DFT results

aluminum (Al) (Fm-3m, no. 225), I_{i} center, minimum-energy I_Al kick-out configuration, I adjacent to 13 Al, Al host atoms displaced from lattice sites
functional: r²SCAN
Bader charge on I: -1.06 e
Bader atomic volume of iodine: 27.6 Å^3

clean (100) facet of the cubic polymorph of TaN (distorted structure), I atom (bonded to Si, and to Ta of the surface; one of 2 alike) of intact adsorbed SiH2I2, 0.65 nm⁻² coverage
functional: r2SCAN on r2SCAN+rVV10 geometries
remark: the thin slab distorts; the surface is metastable, as it has a lower form; at best metastable, as a reacted form is lower
initial-state Bader charge of I (no core hole): -0.56 e
Bader charge on core-ionised I, counting the hole's positive charge: 0.00 e
ΔN_Bader of the adsorbate (core-hole state minus ground state, overestimates charge transfer): 0.45
initial-state I 3d5/2 CLS range over like atoms (max − min): 0.06 eV